DFT results

crystal & symmetry & functional & result \\
\hline
Mg2Ag4Zn3 & C2/m & r2SCAN & electrons per atom (filled shells, Ag 4d) 9.9; band centre from the Fermi level (filled shells, Ag 4d) -5.40 eV; electrons per atom (filled shells, Zn 3d) 10; band centre from the Fermi level (filled shells, Zn 3d) -7.68 eV \\
InSe$_{4}$Sn$_{3}$ & No. 123 & r2SCAN+rVV10 & electrons per atom (filled shells, In 5s) 1.5; band centre from the Fermi level (filled shells, In 5s) -4.48 eV; electrons per atom (filled shells, In 5p) 1.4; electrons per atom (filled shells, Sn 5s) 1.9; band centre from the Fermi level (filled shells, Sn 5s) -6.26 eV; electrons per atom (filled shells, Sn 5p) 1.8 \\